DFT results

hexagonal Bi2Ge3O9 in #176, substitutional carbon on the germanium site, 1 in 6 by HSE06 -> calculated largest E_g near the Fermi energy 4.564 eV, calculated occupied-unoccupied gap 4.564 eV
hexagonal Mg2Mo3O8 in #186, substitutional manganese on the magnesium site (4-fold site), 1 in 4 by HSE06 (remark: doubtful: the cells may differ in a second way, such as a distortion that only some of them made, so their differences needn't come from the stated change) -> calculated largest E_g near the Fermi energy 1.896 eV, calculated occupied-unoccupied gap 1.896 eV